## WMoSb2(11-20) surface (space group P-6m2), 3.6-Å-thick slab
GGA-PBE results
near-Fermi-level density of states (DOS, window half-width ≈ 0.2 eV): 1.732 states/eV per atom

## CoNiSi4(1 0 0) surface (space group C2/m), 12.3-Å-thick slab
r2SCAN+rVV10 results
near-Fermi-level density of states (DOS, window half-width ≈ 0.2 eV): 0.239 states/eV per atom

## WMoN2(1 0 0) surface (space group Imm2), 4.3-Å-thick slab
DFT-LDA results
near-Fermi-level density of states (DOS, window half-width ≈ 0.2 eV): 0.657 states/eV per atom

## OsRuB4 (space group Pmm2)
r²SCAN results
near-Fermi-level density of states (DOS, window half-width ≈ 0.2 eV): 0.190 states/eV per atom

## PdTe2, (10-10) surface slab, ~11 Å thick, outermost Te replaced by Se
GGA-PBE results
near-Fermi-level density of states (DOS, window half-width ≈ 0.2 eV): 0.520 states/eV per atom

## HfZrSi2, (100) surface slab, thickness: approx. 11 Å, indexing: ordered cell
r²SCAN results
near-Fermi-level density of states (DOS, window half-width ≈ 0.2 eV): 0.454 states/eV per atom

## Ta2WMo2(0 1 0) surface (space group Fmmm), 9.1-Å-thick slab
r²SCAN results
near-Fermi-level density of states (DOS, window half-width ≈ 0.2 eV): 0.688 states/eV per atom

## MoAlB MAB phase(0 0 1) surface, 6.2-Å-thick slab
GGA-PBEsol results
near-Fermi-level density of states (DOS, window half-width ≈ 0.2 eV): 0.677 states/eV per atom

## bcc In(1 1 0) surface, 10.8-Å-thick slab
GGA-PBE results
remark: doubtful
near-Fermi-level density of states (DOS, window half-width ≈ 0.2 eV): 0.488 states/eV per atom

## 2H Cu3Al martensite(1 0 0) surface, 6.3-Å-thick slab
DFT-LDA results
near-Fermi-level density of states (DOS, window half-width ≈ 0.2 eV): 0.415 states/eV per atom

## NiTi2(1 1 1) surface (space group Fm-3m), 16.9-Å-thick slab
GGA-PBE results
near-Fermi-level density of states (DOS, window half-width ≈ 0.2 eV): 1.783 states/eV per atom

## AlBNSb(11-20) surface (space group R3m), 10.2-Å-thick slab
DFT-LDA results
near-Fermi-level density of states (DOS, window half-width ≈ 0.2 eV): 0.124 states/eV per atom

## Ru2Rh(0 0 1) surface (space group Cmcm), 8.5-Å-thick slab
optB88-vdW results
near-Fermi-level density of states (DOS, window half-width ≈ 0.2 eV): 1.231 states/eV per atom

## Nb3CN2(0 1 0) surface (space group Immm), 4.4-Å-thick slab
GGA-PBE results
near-Fermi-level density of states (DOS, window half-width ≈ 0.2 eV): 0.530 states/eV per atom

## D019 MgCd3(0001) surface, 12.6-Å-thick slab
GGA-PBE results
remark: doubtful
near-Fermi-level density of states (DOS, window half-width ≈ 0.2 eV): 0.267 states/eV per atom

## CsCl-type SiCo(1 1 0) surface, 13.8-Å-thick slab
GGA-PBEsol results
near-Fermi-level density of states (DOS, window half-width ≈ 0.2 eV): 0.664 states/eV per atom
near-EF spin polarization: -22.78 %
highest spin magnetic moment among all atomic sites: 0.578 Bohr magnetons